{"formula": "LaCp3 adsorbed on bare Cu(111)", "case": "undissociated, 1.14 molecules/nm²", "xc": "vdW-DF2", "remark": "the same calculation in r2SCAN+rVV10 missed its lab check; at best metastable, as a reacted form is lower in r2SCAN+rVV10", "adsorption energy (negative if bound) [eV]": -0.77}